DFT results

When a (101) slab of tetragonal Mg4ScZn5 (P4/mmm, No. 123) (slab thickness = 12.8 Å) is calculated with r2SCAN, the work function Φ is 3.89 eV.
We ran r²SCAN+rVV10 on a (110) slab of tetragonal RuPt (P4/mmm, No. 123) (slab thickness = 7.6 Å) and found that its work function Φ is 5.50 eV.
When a (010) slab of orthorhombic ZrMnP (Pnma, No. 62) (slab thickness = 5.4 Å) is calculated with HSE12 (remark: doubtful), the work function Φ is 3.82 eV.
We ran r2SCAN on a (110) slab of cubic TiVWMn (F-43m, No. 216) (slab thickness = 4.2 Å) and found that its work function Φ is 4.46 eV.
When a (100) slab of monoclinic Au5Cu4Ga2 (C2/m, No. 12) (slab thickness = 4.3 Å) is calculated with HSE06, the work function Φ is 4.61 eV.
We ran r2SCAN on a (11-20) slab of rhombohedral Ru2RhCoAl4 (R3m, No. 160) (slab thickness = 4.2 Å) and found that its work function Φ is 4.66 eV.
We ran r2SCAN on a (110) slab of tetragonal MgCo5Ga4 (P4/mmm, No. 123) (slab thickness = 4.1 Å) (remark: doubtful) and found that its work function Φ is 4.28 eV.
We ran HISS on a (11-20) slab of trigonal Pt3Pd2Zn4 (P-3m1, No. 164) (slab thickness = 8.5 Å) and found that its work function Φ is 4.89 eV.
We ran optB86b-vdW on the (001) surface of BaNiSn (P213) (13.7 Å film) and found that its work function Φ is 3.18 eV.
We ran MVS on a (010) slab of orthorhombic ScMoB2 (Amm2, No. 38) (slab thickness = 9.7 Å) and found that its work function Φ is 3.68 eV.
When an atomically thin sheet of monoclinic AgCuS6 (C2/m, No. 12) (layer count 1) is calculated with HSE06+D3(BJ), the work function Φ is 5.44 eV.
When the (100) surface of TaNi5 (Cmmm) (5.4 Å film) is calculated with vdW-DF3-opt1, the work function Φ is 4.87 eV.
We ran HSE06 on an atomically thin sheet of WMo2O8 (remark: doubtful) and found that its work function Φ is 5.79 eV.
When a (100)-oriented film of CaSn4Se6 (~9 Å thick, indexed on the ordered crystal's axes, outermost Se replaced by S) is calculated with HSEsol, the work function Φ is 4.96 eV.
When a (001) slab of monoclinic Ni2AuCu8 (C2/m, No. 12) (slab thickness = 5.5 Å) is calculated with PBEsol, the work function Φ is 4.60 eV.
When a (11-20) slab of hexagonal BaAuSn (P-6m2, No. 187) (slab thickness = 9.8 Å) is calculated with SG4, the work function Φ is 3.33 eV.
When a (001)-oriented film of Ag4SnSe5 (approximately 8 Å thick, with Pb on the outermost Sn sites) is calculated with SOGGA, the work function Φ is 4.63 eV.
We ran r²SCAN+D3(BJ)-ATM on a (001) slab of cubic vanadium (Pm-3n, No. 223) (slab thickness = 6.5 Å) and found that its work function Φ is 4.34 eV. Experimentally, V (Im-3m) has a work function of 4.44 eV (contact potential).
When a (11-20) film of Ti2InN (about 9 Å thick (on the ordered crystal's own axes), with Tl for the outermost In) is calculated with HSE06, the work function Φ is 3.59 eV.
When a (100) slab of monoclinic AuSn4Sb2 (C2/m, No. 12) (slab thickness = 11.9 Å) is calculated with PBEsol, the work function Φ is 3.95 eV.
We ran HSE06 on a (10-10) slab of rhombohedral PdNiF6 (R-3, No. 148) (slab thickness = 5.7 Å) and found that its work function Φ is 8.34 eV.
When a (100) slab of orthorhombic ScZr2In3 (Cmmm, No. 65) (slab thickness = 4.4 Å) is calculated with PBEsol, the work function Φ is 3.83 eV.
We ran r²SCAN+SOC on a (100) slab of tetragonal MgLaPd2Zn (I-4m2, No. 119) (slab thickness = 6.0 Å) (remark: doubtful) and found that its work function Φ is 3.66 eV.
We ran r2SCAN on a (10-11) slab of trigonal Hf10Ga6N (P-31m, No. 162) (slab thickness = 8.7 Å) and found that its work function Φ is 3.60 eV.